Computed values

1. monoclinic CaO₄Zn₃ [Cm], interstitial calcium (Caᵢ): HSE06 (remark: further charges may be stable) (+/2+) CTL above the VBM 2.85 eV, (+/2+) CTL below the CBM 0.17 eV, (0/+) CTL above the VBM 2.98 eV, (0/+) CTL below the CBM 0.04 eV
2. stibioclaudetite (AsO₃Sb) [P2₁/c], fluorine dopant on an oxygen site (F(O)), Wyckoff position 4e at (0.02, 0.59, 0.67): r2SCAN+rVV10 with HSE06 band edges (-/+) CTL above the VBM 2.83 eV, (-/+) CTL below the CBM 1.67 eV
3. orthorhombic AlAuTe₂ [Ibam], magnesium dopant on an aluminum site (Mg(Al)): HSE06 (-/0) CTL above the VBM 0.05 eV, (-/0) CTL below the CBM 1.35 eV
4. tetragonal BaN₂Zr [P4/nmm], zirconium on the barium site (Zr(Ba)): HSE06 (remark: further charges may be stable) (+/2+) CTL above the VBM 2.05 eV, (+/2+) CTL below the CBM 0.02 eV, (0/+) CTL above the VBM 2.07 eV, (0/+) CTL below the CBM 0.00 eV
5. cubic Al₂Mg₃O₁₂Si₃ [Ia3̄d], fluorine dopant on an oxygen site (F(O)): r2SCAN with HSE06 band edges (-/+) CTL above the VBM 5.65 eV, (-/+) CTL below the CBM 1.40 eV
6. tetragonal In₂Te₃ [I4₁md], magnesium dopant on an indium site (Mg(In)): r2SCAN+rVV10 with HSE06 band edges (remark: further charges may be stable) (-/0) CTL above the VBM 0.31 eV, (-/0) CTL below the CBM 1.60 eV
7. orthorhombic P₂Sr₂Zn [Ibam], zinc vacancy defect (v(Zn)): HSE06 (2-/-) CTL above the VBM 0.10 eV, (2-/-) CTL below the CBM 1.30 eV
8. SrIn2O4 [Pnma], interstitial H: HSE06 (0/+) CTL above the VBM 3.46 eV, (0/+) CTL below the CBM 0.02 eV